Sn2GeSi (space group R3m, No. 160) by GFN1-xTB (tight binding) => volume 27.8 Å3/atom
Bi2Cu3Ag3 (space group Pmm2, No. 25), -1.5% biaxial strain in the (001) plane by vdW-DF-cx => volume 18.1 Å3/atom
InAlN2 (space group P3m1), +3% uniaxial strain along [0001] by PET-OMat-S (machine-learned potential) => volume 13.5 Å3/atom
TiWS3Se (space group P3m1, No. 156) by PBE+D3(BJ) => volume 18.5 Å3/atom